DFT results

When AgO₆SbTe in P-31c (at 600 K) is calculated with DFT-r2SCAN, the frequency below which heat is carried in 100 nm grains (50%) is 136 cm-1 and the frequency below which heat is carried in 100 nm grains (90%) is 325 cm-1.

When Ni₂Pt in Cmcm is calculated with DFT-PBEsol, the plasma energy (carriers by spin, majority) is 3.9 eV, the states at Fermi level (carriers by spin, majority) is 0.19 per eV per atom, the electron phonon coupling lambda (carriers by spin, majority) is 0.075, the transport electron phonon coupling (carriers by spin, majority) is 0.074, the plasma energy (carriers by spin, minority) is 4.0 eV and the states at Fermi level (carriers by spin, minority) is 1.29 per eV per atom.

We ran r2SCAN + SOC on mobile electrons in Ba₅BiO₂Sb in P4/mmm (remark: The undoped crystal's own electrons and holes change the coefficient by 10 μV/K or more up to 10¹⁸ per cm³ at 600 K and up to 10¹⁹ at 900 K, and the second set's often at heavier doping and lower temperature too. Those values hang on the gap, and on giving electrons and holes the same relaxation time. r2SCAN usually makes a gap too narrow. HSE06 gives these bands a gap of 0.52 eV) and found that its Seebeck coefficient at 300 K (doping 1e+18 per cm³) is -329 μV/K, its Seebeck coefficient at 300 K (doping 1e+19 per cm³) is -153 μV/K and its Seebeck coefficient at 300 K (doping 1e+20 per cm³) is -48 μV/K.

When infinite-layer CaCuO₂ is calculated with DFT-r2SCAN, the rms displacement along one axis at 0 K (Ca) is 0.047 Å, the rms displacement along one axis at 0 K (Cu) is 0.039 Å and the rms displacement along one axis at 0 K (O) is 0.060 Å.

When TiAl3 in I4/mmm (at 300 K) is calculated with DFT-r2SCAN, the median free path (heat carriers) is 34 nm, the median speed (heat carriers) is 3.6 km/s and the median lifetime (heat carriers) is 10 ps.

We ran DFT-r2SCAN on sodium bromate in P2₁3 and found that its mean phonon frequency (Na) is 171 cm-1, its mean phonon frequency (Br) is 261 cm-1 and its mean phonon frequency (O) is 394 cm-1.

When Ag₂BInS₄ in I-4 is calculated with DFT-r2SCAN, the strongest Raman line is 289 cm-1, the strongest Raman line percent of area is 44, the strongest Raman line efficiency is 3200 ×10⁻⁹ per cm per sr, the total Raman efficiency is 7100 ×10⁻⁹ per cm per sr and the mean electronic permittivity is 6.83.

When mobile electrons in ilmenite cadmium titanate in R-3 is calculated with HSE06 + SOC, the highest power factor over relaxation time (300 K) is 23 ×10¹⁰ W/(m K² s), the highest power factor over relaxation time (600 K) is 39 ×10¹⁰ W/(m K² s) and the highest power factor over relaxation time (900 K) is 47 ×10¹⁰ W/(m K² s).

When O₄Se₃Sm₄ in Amm2 (at 600 K) is calculated with DFT-r2SCAN, the median speed (heat carriers along the worst direction) is 1.8 km/s and the median lifetime (heat carriers along the worst direction) is 13 ps.

When Bi₂S₄Sr₃Te₂ in R-3m (at 300 K) is calculated with r2SCAN+rVV10, the lattice thermal conductivity is 2.3 W/(m K), the isotopically pure lattice thermal conductivity is 2.4 W/(m K), the lattice thermal conductivity in 100 nm grains is 1.7 W/(m K), the lattice thermal diffusivity is 1.7 mm²/s, the isochoric heat capacity is 1.35 MJ/(m³ K) and the heat capacity weighted anharmonic linewidth percent of frequency is 1.7.

When beta-TiBr3 in P63/mcm is calculated with r2SCAN+U+rVV10, the rms displacement along one axis at 298 K (Ti) is 0.139 Å and the rms displacement along one axis at 298 K (Br) is 0.158 Å.

We ran DFT-r2SCAN on LAMOX in P1 (remark: signs depend on the cell's orientation) and found that its Pockels coefficient (r11) is -6.98 pm/V, its Pockels coefficient (r43) is -3.12 pm/V, its Pockels coefficient (r31) is -2.59 pm/V, its Pockels coefficient (r13) is 2.03 pm/V, its Pockels coefficient (r22) is -1.81 pm/V and its Pockels coefficient (r42) is 1.72 pm/V.